DFT results

Compound, Symmetry, Functional, Result
rhombohedral CuCrSe2 (copper chromium diselenide), "R3m, no. 160", r2SCAN, field gradient Vzz (Cu) -3.40 ×10²¹ V/m²; field gradient's asymmetry (Cu) 0.00; quadrupole coupling size (Cu) 18.1 MHz; highest NQR line (Cu) 9.05 MHz; field gradient Vzz (Cr) -0.024 ×10²¹ V/m²; field gradient's asymmetry (Cr) 0.00
CaRhGa, P4/nmm, r2SCAN, field gradient Vzz (Ca) -1.33 ×10²¹ V/m²; field gradient's asymmetry (Ca) 0.00; quadrupole coupling size (Ca) 1.31 MHz; highest NQR line (Ca) 0.281 MHz; field gradient Vzz (Rh) 6.95 ×10²¹ V/m²; field gradient's asymmetry (Rh) 0.00
SrMgCu2Ga2, P-3m1, r2SCAN, field gradient Vzz (Sr) -3.37 ×10²¹ V/m²; field gradient's asymmetry (Sr) 0.00; quadrupole coupling size (Sr) 24.9 MHz; highest NQR line (Sr) 4.14 MHz; field gradient Vzz (Mg) 0.97 ×10²¹ V/m²; field gradient's asymmetry (Mg) 0.00
monoclinic Cd2ClP3, "C2/c, no. 15", r2SCAN, field gradient Vzz (Cd) -15.7 ×10²¹ V/m²; field gradient's asymmetry (Cd) 0.83; field gradient Vzz (Cl) -6.56 ×10²¹ V/m²; field gradient's asymmetry (Cl) 0.01; quadrupole coupling size (Cl) 13.0 MHz; highest NQR line (Cl) 6.48 MHz
trigonal B6BaF2O24Si3Y6, "P3m1, no. 156", r2SCAN, field gradient Vzz (Ba) 12.5 ×10²¹ V/m²; field gradient's asymmetry (Ba) 0.00; quadrupole coupling size (Ba) 71.2 MHz; highest NQR line (Ba) 35.6 MHz; field gradient Vzz (Si) 2.47 ×10²¹ V/m²; field gradient's asymmetry (Si) 0.67
monoclinic Ag3Ga2Mg2, "C2/m, no. 12", r2SCAN, field gradient Vzz (Mg) -0.93 ×10²¹ V/m²; field gradient's asymmetry (Mg) 0.51; quadrupole coupling size (Mg) 4.48 MHz; highest NQR line (Mg) 1.28 MHz; field gradient Vzz (Ga) 1.49 ×10²¹ V/m²; field gradient's asymmetry (Ga) 0.96
Rb3Li2PuF9, P-3m1, r2SCAN+U, field gradient Vzz (Li) 0.143 ×10²¹ V/m²; field gradient's asymmetry (Li) 0.00; quadrupole coupling size (Li) 0.138 MHz; highest NQR line (Li) 0.069 MHz
hexagonal ScI2 (scandium diiodide), "P63mc, no. 186", r2SCAN+rVV10, field gradient Vzz (Sc) -1.42 ×10²¹ V/m²; field gradient's asymmetry (Sc) 0.00; quadrupole coupling size (Sc) 7.54 MHz; highest NQR line (Sc) 1.62 MHz
tetragonal Ba3CrO5, "I4/mcm, no. 140", r2SCAN+U, field gradient Vzz (Cr) -2.80 ×10²¹ V/m²; field gradient's asymmetry (Cr) 0.00; quadrupole coupling size (Cr) 10.1 MHz; highest NQR line (Cr) 5.07 MHz
orthorhombic GdNiO3Rb, "Cmcm, no. 63", r2SCAN+U, field gradient Vzz (Rb) 5.52 ×10²¹ V/m²; field gradient's asymmetry (Rb) 0.19; quadrupole coupling size (Rb) 17.8 MHz; highest NQR line (Rb) 8.96 MHz; field gradient Vzz (Gd) 20.9 ×10²¹ V/m²; field gradient's asymmetry (Gd) 0.53
orthorhombic Ba2Bi4PdPt, "Amm2, no. 38", r2SCAN+rVV10, field gradient Vzz (Pd) -1.72 ×10²¹ V/m²; field gradient's asymmetry (Pd) 0.47; quadrupole coupling size (Pd) 27.4 MHz; highest NQR line (Pd) 7.90 MHz
hexagonal Ag2In3NiY3, "P-62m, no. 189", r2SCAN, field gradient Vzz (Ag) 8.14 ×10²¹ V/m²; field gradient's asymmetry (Ag) 0.00; field gradient Vzz (In) -4.54 ×10²¹ V/m²; field gradient's asymmetry (In) 0.64; quadrupole coupling size (In) 84.7 MHz; highest NQR line (In) 13.6 MHz
trigonal Al2SiSnSr, "P3m1, no. 156", r2SCAN, field gradient Vzz (Sr) -0.56 ×10²¹ V/m²; field gradient's asymmetry (Sr) 0.00; quadrupole coupling size (Sr) 4.10 MHz; highest NQR line (Sr) 0.683 MHz; field gradient Vzz (Sn) 1.71 ×10²¹ V/m²; field gradient's asymmetry (Sn) 0.00
tetragonal MgP2Pt7Sn2, "I4/mmm, no. 139", r2SCAN, field gradient Vzz (P) -2.43 ×10²¹ V/m²; field gradient's asymmetry (P) 0.00
hexagonal Ge3Ni6Y2, "P-62m, no. 189", r2SCAN, field gradient Vzz (Y) 2.02 ×10²¹ V/m²; field gradient's asymmetry (Y) 0.01; field gradient Vzz (Ge) 3.35 ×10²¹ V/m²; field gradient's asymmetry (Ge) 0.33; quadrupole coupling size (Ge) 15.9 MHz; highest NQR line (Ge) 2.63 MHz
monoclinic Ba3InPd2, "P21/c, no. 14", r2SCAN, field gradient Vzz (In) 13.3 ×10²¹ V/m²; field gradient's asymmetry (In) 0.28; quadrupole coupling size (In) 249 MHz; highest NQR line (In) 41.2 MHz